Calculated properties

TaVCo2Ge2 (space group No. 6) was studied in r2SCAN + SOC, where its valence-band spin-splitting energy equals 0.00 meV and its spin splitting of the conduction band equals 0.00 meV.

BaSr2In6O12 (space group No. 174) was studied in r2SCAN + SOC, where its valence-band spin-splitting energy equals 3 meV and its spin splitting of the conduction band equals 0.00 meV.

AlS (space group No. 12) was studied in r2SCAN + SOC, where its valence-band spin-splitting energy equals 0.00 meV, its valence-band spin-splitting coefficient α equals 0.00 eV Å, its spin splitting of the conduction band equals 0.00 meV and its spin-splitting parameter α of the conduction band equals 0.00 eV Å.

Within r2SCAN + SOC, Na2Au2SeS (space group No. 38) is found to have a valence-band spin-splitting energy of 0.00 meV, a valence-band spin-splitting coefficient α of 0.11 eV Å and a spin splitting of the conduction band of 8 meV.

Within r2SCAN + SOC, KInAs (space group No. 12) is found to have a valence-band spin-splitting energy of 0.00 meV, a valence-band spin-splitting coefficient α of 0.00 eV Å, a spin splitting of the conduction band of 0.00 meV and a spin-splitting parameter α of the conduction band of 0.00 eV Å.

Na3Li3HgBr8 (space group No. 166) was studied in r2SCAN + SOC, where its valence-band spin-splitting energy equals 0.00 meV, its valence-band spin-splitting coefficient α equals 0.00 eV Å, its spin splitting of the conduction band equals 0.00 meV and its spin-splitting parameter α of the conduction band equals 0.00 eV Å.

Within r2SCAN + SOC, C8H24InPSi2 (space group No. 2) is found to have a valence-band spin-splitting energy of 0.00 meV, a valence-band spin-splitting coefficient α of 0.00 eV Å, a spin splitting of the conduction band of 0.00 meV and a spin-splitting parameter α of the conduction band of 0.00 eV Å.

Within r2SCAN + SOC, K6PdAs2 (space group R-3m) is found to have a valence-band spin-splitting energy of 0.00 meV, a valence-band spin-splitting coefficient α of 0.00 eV Å, a spin splitting of the conduction band of 0.00 meV and a spin-splitting parameter α of the conduction band of 0.00 eV Å.

Within r2SCAN + SOC, BaSr4H10 (space group No. 166) is found to have a valence-band spin-splitting energy of 0.00 meV, a valence-band spin-splitting coefficient α of 0.00 eV Å, a spin splitting of the conduction band of 0.00 meV and a spin-splitting parameter α of the conduction band of 0.00 eV Å.

Within r2SCAN + SOC, SrGa2O4 (space group No. 14) is found to have a valence-band spin-splitting energy of 0.00 meV, a valence-band spin-splitting coefficient α of 0.00 eV Å, a spin splitting of the conduction band of 0.00 meV and a spin-splitting parameter α of the conduction band of 0.00 eV Å.

C6H13O3P (space group No. 11) was studied in r2SCAN + SOC, where its valence-band spin-splitting energy equals 0.00 meV, its valence-band spin-splitting coefficient α equals 0.00 eV Å, its spin splitting of the conduction band equals 0.00 meV and its spin-splitting parameter α of the conduction band equals 0.00 eV Å.

C18H13Cl2NO2 (space group No. 2) was studied in r2SCAN + SOC, where its valence-band spin-splitting energy equals 0.00 meV, its valence-band spin-splitting coefficient α equals 0.00 eV Å, its spin splitting of the conduction band equals 0.00 meV and its spin-splitting parameter α of the conduction band equals 0.00 eV Å.

Within r2SCAN + SOC, Pb2O3 (space group No. 167) is found to have a valence-band spin-splitting energy of 0.00 meV, a valence-band spin-splitting coefficient α of 0.00 eV Å, a spin splitting of the conduction band of 0.00 meV and a spin-splitting parameter α of the conduction band of 0.00 eV Å.

Cs2Pb(TeO3)2 (space group No. 166) was studied in r2SCAN + SOC, where its valence-band spin-splitting energy equals 0.00 meV, its valence-band spin-splitting coefficient α equals 0.00 eV Å, its spin splitting of the conduction band equals 0.00 meV and its spin-splitting parameter α of the conduction band equals 0.00 eV Å.

C10H12S4 (space group P-1) was studied in r2SCAN + SOC, where its valence-band spin-splitting energy equals 0.00 meV, its valence-band spin-splitting coefficient α equals 0.00 eV Å, its spin splitting of the conduction band equals 0.00 meV and its spin-splitting parameter α of the conduction band equals 0.00 eV Å.

MgZrCl6 (space group No. 163) was studied in r2SCAN + SOC, where its valence-band spin-splitting energy equals 0.00 meV, its valence-band spin-splitting coefficient α equals 0.00 eV Å, its spin splitting of the conduction band equals 0.00 meV and its spin-splitting parameter α of the conduction band equals 0.00 eV Å.

Within r2SCAN + SOC, Rb3ScF6 (space group No. 225) is found to have a valence-band spin-splitting energy of 0.00 meV, a valence-band spin-splitting coefficient α of 0.00 eV Å, a spin splitting of the conduction band of 0.00 meV and a spin-splitting parameter α of the conduction band of 0.00 eV Å.

Within r2SCAN + SOC, Cs2Nb4O11 (space group No. 74) is found to have a valence-band spin-splitting energy of 0.00 meV, a valence-band spin-splitting coefficient α of 0.00 eV Å, a spin splitting of the conduction band of 0.00 meV and a spin-splitting parameter α of the conduction band of 0.00 eV Å.

Within r2SCAN + SOC, Rb2TeO3 (space group No. 147) is found to have a valence-band spin-splitting energy of 0.00 meV, a valence-band spin-splitting coefficient α of 0.00 eV Å, a spin splitting of the conduction band of 0.00 meV and a spin-splitting parameter α of the conduction band of 0.00 eV Å.

Within r2SCAN + SOC, HfCl4 (space group No. 15) is found to have a valence-band spin-splitting energy of 0.00 meV, a valence-band spin-splitting coefficient α of 0.00 eV Å, a spin splitting of the conduction band of 0.00 meV and a spin-splitting parameter α of the conduction band of 0.00 eV Å.

C14H24O2 (space group P21) was studied in r2SCAN + SOC, where its valence-band spin-splitting energy equals 1 meV and its spin splitting of the conduction band equals 0.00 meV.

YF3 (space group No. 63) was studied in r2SCAN + SOC, where its valence-band spin-splitting energy equals 0.00 meV, its valence-band spin-splitting coefficient α equals 0.00 eV Å, its spin splitting of the conduction band equals 0.00 meV and its spin-splitting parameter α of the conduction band equals 0.00 eV Å.

Within r2SCAN + SOC, Li3Sr3La5O12 (space group No. 6) is found to have a valence-band spin-splitting energy of 0.00 meV and a spin splitting of the conduction band of 0.00 meV.

C14H12Br2S3 (space group No. 18) was studied in r2SCAN + SOC, where its valence-band spin-splitting energy equals 0.00 meV and its spin splitting of the conduction band equals 0.00 meV.

Within r2SCAN + SOC, Bi2F7 (space group P21/m) is found to have a valence-band spin-splitting energy of 0.00 meV, a valence-band spin-splitting coefficient α of 0.00 eV Å, a spin splitting of the conduction band of 0.00 meV and a spin-splitting parameter α of the conduction band of 0.00 eV Å.

Within r2SCAN + SOC, LaPoF (space group P63/mmc) is found to have a valence-band spin-splitting energy of 0.00 meV, a valence-band spin-splitting coefficient α of 0.00 eV Å, a spin splitting of the conduction band of 0.00 meV and a spin-splitting parameter α of the conduction band of 0.00 eV Å.

Within r2SCAN + SOC, C8H5F3N2O (space group No. 2) is found to have a valence-band spin-splitting energy of 0.00 meV, a valence-band spin-splitting coefficient α of 0.00 eV Å, a spin splitting of the conduction band of 0.00 meV and a spin-splitting parameter α of the conduction band of 0.00 eV Å.

Within r2SCAN + SOC, Lu2GeBr2 (space group No. 166) is found to have a valence-band spin-splitting energy of 0.00 meV, a valence-band spin-splitting coefficient α of 0.00 eV Å, a spin splitting of the conduction band of 0.00 meV and a spin-splitting parameter α of the conduction band of 0.00 eV Å.

Within r2SCAN + SOC, NaAsTeO5 (space group No. 2) is found to have a valence-band spin-splitting energy of 0.00 meV, a valence-band spin-splitting coefficient α of 0.00 eV Å, a spin splitting of the conduction band of 0.00 meV and a spin-splitting parameter α of the conduction band of 0.00 eV Å.

KSrP (space group No. 62) was studied in r2SCAN + SOC, where its valence-band spin-splitting energy equals 0.00 meV, its valence-band spin-splitting coefficient α equals 0.00 eV Å, its spin splitting of the conduction band equals 0.00 meV and its spin-splitting parameter α of the conduction band equals 0.00 eV Å.

Rb2CeSc2Se6 (space group No. 12) was studied in r2SCAN + SOC, where its valence-band spin-splitting energy equals 0.00 meV, its valence-band spin-splitting coefficient α equals 0.00 eV Å, its spin splitting of the conduction band equals 0.00 meV and its spin-splitting parameter α of the conduction band equals 0.00 eV Å.

CsCaPS4 (space group No. 11) was studied in r2SCAN + SOC, where its valence-band spin-splitting energy equals 0.00 meV, its valence-band spin-splitting coefficient α equals 0.00 eV Å, its spin splitting of the conduction band equals 0.00 meV and its spin-splitting parameter α of the conduction band equals 0.00 eV Å.